1. RbNa2SbSeS3 (Cm): PET-OMAD-S+D3(BJ) (machine-learned potential) polycrystalline shear modulus in the Voigt-Reuss-Hill approximation 12.93 GPa, modulus of elasticity (Hill average) 32.33 GPa, Poisson's ratio (Voigt–Reuss–Hill average) 0.250, speed of sound (longitudinal, polycrystalline) 3.293 km/s, polycrystalline shear wave velocity 1.900 km/s, elastic Debye temperature θD 215.3 K
2. ordered Mg1.75Zn0.25Si (P-43m): PBEsol polycrystalline shear modulus in the Voigt-Reuss-Hill approximation 39.92 GPa, modulus of elasticity (Hill average) 97.30 GPa, elastic constant C11 114.5 GPa, elastic constant C12 29.16 GPa, elastic constant C44 38.19 GPa, Poisson's ratio (Voigt–Reuss–Hill average) 0.218
3. AuGaSnS4 (gold gallium tin sulfide) (I-4): PET-OMAD-S (machine-learned potential) polycrystalline shear modulus in the Voigt-Reuss-Hill approximation 17.83 GPa, modulus of elasticity (Hill average) 45.91 GPa, elastic constant C11 49.02 GPa, elastic constant C12 23.75 GPa, elastic constant C13 31.44 GPa, elastic constant C33 57.46 GPa
4. Ir3RhP4S4 (R3): MACE-MPA-0 (machine-learned potential) polycrystalline shear modulus in the Voigt-Reuss-Hill approximation 110.6 GPa, modulus of elasticity (Hill average) 276.1 GPa, largest normal-mode wavenumber at the simulation cell's Brillouin-zone center 421.8 1/cm, alloy formation enthalpy from the P213 parent compounds IrPS and RhPS 0.161 meV/atom, Poisson's ratio (Voigt–Reuss–Hill average) 0.248, speed of sound (longitudinal, polycrystalline) 6.328 km/s
5. Sr2CaO3 (strontium calcium oxide) (P-3m1): rigid-ion Morse (force field) polycrystalline shear modulus in the Voigt-Reuss-Hill approximation 48.00 GPa, modulus of elasticity (Hill average) 121.9 GPa, elastic constant C11 147.0 GPa, elastic constant C12 50.33 GPa, elastic constant C13 66.02 GPa, elastic constant C33 135.4 GPa
6. ordered Mg0.2Cd0.4Zn0.4S (R3m): PET-MAD-S 1.6 (machine-learned potential) polycrystalline shear modulus in the Voigt-Reuss-Hill approximation 21.64 GPa, modulus of elasticity (Hill average) 58.33 GPa, elastic constant C11 92.28 GPa, elastic constant C12 50.35 GPa, elastic constant C13 43.25 GPa, elastic constant C33 118.2 GPa
7. intermetallic Ni3AuSn2 (P6/mmm): SevenNet-l3i5 (machine-learned potential) polycrystalline shear modulus in the Voigt-Reuss-Hill approximation 36.57 GPa, modulus of elasticity (Hill average) 99.58 GPa, elastic constant C11 172.1 GPa, elastic constant C12 112.8 GPa, elastic constant C13 74.55 GPa, elastic constant C33 209.5 GPa
8. intermetallic SrAg2Ga2 (I4/mmm): PET-MAD-S 1.6 (machine-learned potential) (remark: doubtful: it relaxed to a cell whose proportions differ from the given one's by over 8%) polycrystalline shear modulus in the Voigt-Reuss-Hill approximation 24.11 GPa, modulus of elasticity (Hill average) 63.95 GPa, elastic constant C11 97.46 GPa, elastic constant C12 30.29 GPa, elastic constant C13 53.50 GPa, elastic constant C33 83.91 GPa
9. GeSbF5 (C2/c): PBEsol polycrystalline shear modulus in the Voigt-Reuss-Hill approximation 11.21 GPa, modulus of elasticity (Hill average) 29.29 GPa, Poisson's ratio (Voigt–Reuss–Hill average) 0.307, speed of sound (longitudinal, polycrystalline) 3.295 km/s, polycrystalline shear wave velocity 1.740 km/s
10. intermetallic W5Ru (Cmmm): PET-OMat-S (machine-learned potential) polycrystalline shear modulus in the Voigt-Reuss-Hill approximation 120.5 GPa, modulus of elasticity (Hill average) 316.4 GPa, Poisson's ratio (Voigt–Reuss–Hill average) 0.312, speed of sound (longitudinal, polycrystalline) 4.984 km/s, polycrystalline shear wave velocity 2.604 km/s, elastic Debye temperature θD 345.0 K
11. Si5Sn (I-4m2): GFN1-xTB (tight binding) polycrystalline shear modulus in the Voigt-Reuss-Hill approximation 36.32 GPa, modulus of elasticity (Hill average) 94.82 GPa, elastic constant C11 136.2 GPa, elastic constant C12 41.71 GPa, elastic constant C13 63.62 GPa, elastic constant C33 120.5 GPa
12. MgSiAs2 (Pna21): PET-MAD-S 1.6 (machine-learned potential) polycrystalline shear modulus in the Voigt-Reuss-Hill approximation 30.95 GPa, modulus of elasticity (Hill average) 79.36 GPa, Poisson's ratio (Voigt–Reuss–Hill average) 0.282, speed of sound (longitudinal, polycrystalline) 5.351 km/s, polycrystalline shear wave velocity 2.948 km/s, elastic Debye temperature θD 341.1 K